Task: estimate the MACE-MPA-0 (machine-learned potential) result for Cs₂CuIrBr₆ in Fm-3m (remark: without LO-TO splitting).
Answer: top zone-centre optical mode 167 cm⁻¹

Q: What does DFT-HSE06 give for Ca₅MgTe₅S in Cm (-1.5% biaxial strain in the (100) plane)?
A: The computed minimum direct band gap is 2.900 eV, the directional harmonic mean hole mass ⟨1/m_h*⟩⁻¹ is 0.390 m0, the strain energy per atom is 3.467 meV per atom and the mean in-plane normal stress in the tension-positive convention is -1.218 GPa.

Q: What does DFT-PBEsol give for HfCr₄Zn₃ in P4/mmm (on the lattice of HfCr4Al3)?
A: The net magnetization is 1.41 μ_B/atom.

Q: What does DFT-PBEsol give for tetragonal perovskite KNbO₃ (+2% biaxial strain in the (110) plane, other dimensions held) (remark: doubtful)?
A: The directional harmonic mean hole mass ⟨1/m_h*⟩⁻¹ is 1.514 m0.

Task: estimate the SCAN result for La₄GaSnGe₄ in P4/m (remark: doubtful).
Answer: DOS within ~0.2 eV of E_F 0.451 states/eV per atom

Q: What does DFT-HSE06 give for Ti4PbSiC2 in P-6m2?
A: The bulk modulus B_0 is 159 GPa.

Q: What does HSE06+D3(BJ) give for TiSe3 in Cmcm (-1.2% biaxial strain in the (010) plane) (remark: doubtful)?
A: The computed minimum direct band gap is 0.602 eV.

Task: estimate the DFT-HSE06 result for InWN₃ in Pmc2₁ (+2% biaxial strain in the (001) plane).
Answer: absorption edge at α = 10 μm⁻¹ 2.525 eV, R at 589 nm 35.51 %, n at 589 nm 3.947, Im(ñ) at 589 nm 0.098, n at 193 nm 2.057 and Im(ñ) at 193 nm 1.802

Task: estimate the PET-OMat-S (machine-learned potential) result for Ti₂MnPd₂CoAl₂ in P-4m2.
Answer: shear modulus (VRH average) 62.14 GPa, Hill-averaged Young's modulus 164.8 GPa, elastic stiffness coefficient c11 255.0 GPa, elastic stiffness coefficient c12 85.11 GPa, elastic stiffness coefficient c13 132.7 GPa and elastic stiffness coefficient c33 209.1 GPa

Q: What does DFT-HSE06 give for AgAl₂S₄ in P-42m (+0.5% biaxial strain in the (001) plane)?
A: The DOS within ~0.2 eV of E_F is 0.495 states/eV per atom, the strain energy per atom is 0.375 meV per atom and the mean in-plane normal stress in the tension-positive convention is 0.423 GPa.

Task: estimate the PET-OMat-S (machine-learned potential) result for LaErAg₂Si₂ in P-3m1.
Answer: volume 21.9 Å3/atom

Q: What does DFT-PBEsol give for TaWCo₂ in P2₁/m?
A: The enthalpy of formation is -0.06 eV atom⁻¹.

Q: What does vdW-DF3-opt2 give for Tl2NbBr2I4 in I4/mmm?
A: The DOS within ~0.2 eV of E_F is 0.875 states/eV per atom.

Q: What does DFT (LDA) give for CeRu₂As₂ in I4/mmm (+1% biaxial strain in the (001) plane)?
A: The DOS within ~0.2 eV of E_F is 1.482 states/eV per atom, the spin polarization near the Fermi level is 41.26 % and the largest local magnetic moment (spin contribution) is 0.390 Bohr magnetons.

Q: What does DFT-r2SCAN give for PtAs in P6₃/mmc?
A: The density is 12.60 g/cm^3, the mean nearest-neighbour distance is 2.623 Å, the unit-cell parameter a is 3.877 Å, the lattice parameter c is 5.466 Å and the average of the 6 shortest interatomic distances from the As site is 2.623 Å.

Q: What does DFT-HSE06 give for MgGeZnSe₃ in P3m1 (at 1 GPa)?
A: The computed band gap E_g is 0.49 eV.

Task: estimate the DFT (LDA) result for Co2Pt in Cmcm (spins parallel).
Answer: volume 11.8 Å3/atom

Q: What does GW (G0W0 from PBE) give for HfSnSe₄ in P-3m1 (+1% biaxial strain in the (0001) plane)?
A: The computed band gap E_g is 1.06 eV.

Task: estimate the DFT-HSE06 result for C15 LaIr₂.
Answer: computed band gap E_g 0.00 eV
Measurements on it find a band gap of 0 eV (a metal, no gap).

Q: What does DFT-PBEsol give for K₂PuCl₆ in C2/m?
A: The largest local magnetic moment (spin contribution) is 3.951 Bohr magnetons.

Task: estimate the DFT-PBEsol result for ordered Ta₀.₇₅Nb₀.₂₅FeCoGa in P-43m (at 2 GPa).
Answer: DOS within ~0.4 eV of E_F 0.615 states/eV per atom, spin polarization near the Fermi level 49.91 % and largest local magnetic moment (spin contribution) 0.567 Bohr magnetons

Q: What does DFT-HSE06 give for Cr₃GaN in Cmcm (on the lattice of Ti3GaN)?
A: The net magnetization is 2.13 μ_B/atom.

Q: What does DFT-PBEsol give for La6Bi3PTe2 in C2/m?
A: The computed band gap E_g is 0.00 eV.

Q: What does DFT (LDA) give for NbCo₂Ge in Fm-3m?
A: The DOS within ~0.2 eV of E_F is 1.193 states/eV per atom, the mean carrier speed at the Fermi energy is 1.750 10⁵ m/s, the spin polarization near the Fermi level is -55.01 % and the largest local magnetic moment (spin contribution) is 0.646 Bohr magnetons.